| formula | case | method | remark | result |
|---|---|---|---|---|
| ZnSe (F-43m) with As on 1.56% of the Se sites (3.4×10²⁰ cm⁻³) | periodic array of neutral dopants, at the undoped r2SCAN lattice, no spin-orbit coupling | r2SCAN | not checked against measurements; its carriers are neither clearly free nor bound; the valence band edge is ill-defined | computed mean energy of the in-gap impurity band above the valence band maximum 0.08 eV; computed bottom of the impurity band in the band gap, measured from the valence band maximum 0.05 eV; computed upper limit of the impurity-induced band of gap states above the valence band maximum (VBM) 0.15 eV; electron filling of the in-gap dopant band 72 %; proportion of the impurity-induced gap states residing on arsenic 15 %; weight on the first coordination shell of As of the impurity band (IB) within the bandgap 12 % |
| germanium (space group Fd-3m) with a substitutional titanium concentration of 1.4×10²¹ atoms/cm³ (3.12 at.%) | periodic neutral impurities, r2SCAN lattice of the undoped host, spin-orbit coupling neglected, conduction band minimum taken at the L point | LAK on r2SCAN geometries | not checked against measurements | computed mean energy of the in-gap impurity band above the valence band maximum 1.00 eV; computed bottom of the impurity band in the band gap, measured from the valence band maximum 0.77 eV; computed upper limit of the impurity-induced band of gap states above the valence band maximum (VBM) 1.14 eV; electron filling of the in-gap dopant band 0.0 %; proportion of the impurity-induced gap states residing on titanium 75 %; weight on the first coordination shell of Ti of the impurity band (IB) within the bandgap 4 % |
| Ge-substituted 2H-WSe2 (P63/mmc, 2.08% of Se replaced, N_Ge = 6.7×10²⁰ cm⁻³) | layered bulk, periodic dopants (q = 0), undoped r2SCAN+rVV10 cell, w/o SOC | TASK on r2SCAN+rVV10 geometries | not checked against measurements; the valence band edge is ill-defined | computed mean energy of the in-gap impurity band above the valence band maximum 0.52 eV; computed bottom of the impurity band in the band gap, measured from the valence band maximum 0.46 eV; computed upper limit of the impurity-induced band of gap states above the valence band maximum (VBM) 0.64 eV; electron filling of the in-gap dopant band 0.0 %; proportion of the impurity-induced gap states residing on germanium 32 %; weight on the first coordination shell of Ge of the impurity band (IB) within the bandgap 26 % |
| 4H-SiC (space group P6₃mc) in which O replaces 6.25% of the C atoms (3.0×10²¹ cm⁻³) | neutral dopants in a periodic cell, on a hexagonal site adjacent to 4 Si, pure-host r2SCAN lattice, site symmetry m, spin-orbit coupling excluded | HSE06 on r2SCAN geometries | not checked against measurements; the structure may be peculiar to so small a cell; another form is close in energy, and other methods may prefer it | computed mean energy of the in-gap impurity band above the valence band maximum 1.42 eV; computed bottom of the impurity band in the band gap, measured from the valence band maximum 0.35 eV; computed upper limit of the impurity-induced band of gap states above the valence band maximum (VBM) 1.96 eV; electron filling of the in-gap dopant band 100 %; proportion of the impurity-induced gap states residing on oxygen 5 %; weight on the first coordination shell of O of the impurity band (IB) within the bandgap 45 % |
| silicon (space group Fd-3m) with a substitutional oxygen concentration of 1.5×10²¹ atoms/cm³ (3.12 at.%) | periodic neutral dopants on C_2v sites, pristine r2SCAN cell, no SOC | HSE06 on r2SCAN geometries | not checked against measurements; the host is distorted throughout the cell | computed mean energy of the in-gap impurity band above the valence band maximum 1.15 eV; computed bottom of the impurity band in the band gap, measured from the valence band maximum 0.98 eV; computed upper limit of the impurity-induced band of gap states above the valence band maximum (VBM) 1.43 eV; electron filling of the in-gap dopant band 0.0 %; proportion of the impurity-induced gap states residing on oxygen 1 %; weight on the first coordination shell of O of the impurity band (IB) within the bandgap 40 % |
| ZnO (P63mc) at a doping level of 2.6×10²¹ cm⁻³ (6.25% substitution of Zn by Ge) | neutral dopant superlattice, lattice fixed at the undoped r2SCAN value, C_s site, without SOC | TASK on r2SCAN geometries | not checked against measurements | computed mean energy of the in-gap impurity band above the valence band maximum 0.88 eV; computed bottom of the impurity band in the band gap, measured from the valence band maximum 0.47 eV; computed upper limit of the impurity-induced band of gap states above the valence band maximum (VBM) 0.97 eV; electron filling of the in-gap dopant band 100 %; proportion of the impurity-induced gap states residing on germanium 27 %; weight on the first coordination shell of Ge of the impurity band (IB) within the bandgap 51 % |
| 4H-SiC (space group P6₃mc) in which Se replaces 2.78% of the Si atoms (1.3×10²¹ cm⁻³) | dopants: neutral and periodic, site: quasi-cubic, neighbors: 4 C, lattice: undoped r2SCAN, site symmetry: 3m, SOC: off | r2SCAN | not checked against measurements; another form is close in energy, and other methods may prefer it | computed mean energy of the in-gap impurity band above the valence band maximum 1.95 eV; computed bottom of the impurity band in the band gap, measured from the valence band maximum 1.47 eV; computed upper limit of the impurity-induced band of gap states above the valence band maximum (VBM) 2.36 eV; electron filling of the in-gap dopant band 100 %; proportion of the impurity-induced gap states residing on selenium 21 %; weight on the first coordination shell of Se of the impurity band (IB) within the bandgap 45 % |
| Si:S (Fd-3m, [S] = 3.9×10²⁰ cm⁻³, 0.781% of Si sites) | neutral dopants arranged periodically, fixed undoped r2SCAN cell, without spin-orbit interaction | TASK on r2SCAN geometries | not checked against measurements; its carriers are neither clearly free nor bound | computed mean energy of the in-gap impurity band above the valence band maximum 0.90 eV; computed bottom of the impurity band in the band gap, measured from the valence band maximum 0.58 eV; computed upper limit of the impurity-induced band of gap states above the valence band maximum (VBM) 1.01 eV; electron filling of the in-gap dopant band 96 %; proportion of the impurity-induced gap states residing on sulfur 14 %; weight on the first coordination shell of S of the impurity band (IB) within the bandgap 34 % |
| Zn2SnO4 (P4122) with Sb on 3.12% of the Zn sites (7.7×10²⁰ cm⁻³) | periodic array of neutral dopants, site beside 4 O, at the undoped r2SCAN lattice, site symmetry 2, no spin-orbit coupling | TASK on r2SCAN geometries | not checked against measurements | computed mean energy of the in-gap impurity band above the valence band maximum 1.06 eV; computed bottom of the impurity band in the band gap, measured from the valence band maximum 0.88 eV; computed upper limit of the impurity-induced band of gap states above the valence band maximum (VBM) 1.11 eV; electron filling of the in-gap dopant band 100 %; proportion of the impurity-induced gap states residing on antimony 28 %; weight on the first coordination shell of Sb of the impurity band (IB) within the bandgap 49 % |
| 4H-SiC (P63mc) with Pb on 1.56% of the C sites (7.6×10²⁰ cm⁻³) | periodic array of neutral dopants, site beside 4 Si (hexagonal), at the undoped r2SCAN lattice, site symmetry 3m, no spin-orbit coupling | HSE06 on r2SCAN geometries | not checked against measurements; another form is close in energy, and other methods may prefer it | computed mean energy of the in-gap impurity band above the valence band maximum 1.01 eV; computed bottom of the impurity band in the band gap, measured from the valence band maximum 0.80 eV; computed upper limit of the impurity-induced band of gap states above the valence band maximum (VBM) 1.33 eV; electron filling of the in-gap dopant band 100 %; proportion of the impurity-induced gap states residing on lead 32 %; weight on the first coordination shell of Pb of the impurity band (IB) within the bandgap 21 % |
| GaN (space group P6_3mc) doped with 6.1×10²⁰ cm⁻³ of Sb replacing 1.39% of the N atoms | neutral dopants arranged periodically, fixed undoped r2SCAN cell, without spin-orbit interaction | TASK on r2SCAN geometries | not checked against measurements | computed mean energy of the in-gap impurity band above the valence band maximum 0.77 eV; computed bottom of the impurity band in the band gap, measured from the valence band maximum 0.66 eV; computed upper limit of the impurity-induced band of gap states above the valence band maximum (VBM) 0.88 eV; electron filling of the in-gap dopant band 100 %; proportion of the impurity-induced gap states residing on antimony 36 %; weight on the first coordination shell of Sb of the impurity band (IB) within the bandgap 16 % |
| AlN (P63mc) at a doping level of 1.3×10²¹ cm⁻³ (2.78% substitution of N by Sb) | neutral dopants arranged periodically, fixed undoped r2SCAN cell, without spin-orbit interaction | r2SCAN | not checked against measurements | computed mean energy of the in-gap impurity band above the valence band maximum 1.72 eV; computed bottom of the impurity band in the band gap, measured from the valence band maximum 1.43 eV; computed upper limit of the impurity-induced band of gap states above the valence band maximum (VBM) 2.09 eV; electron filling of the in-gap dopant band 100 %; proportion of the impurity-induced gap states residing on antimony 50 %; weight on the first coordination shell of Sb of the impurity band (IB) within the bandgap 12 % |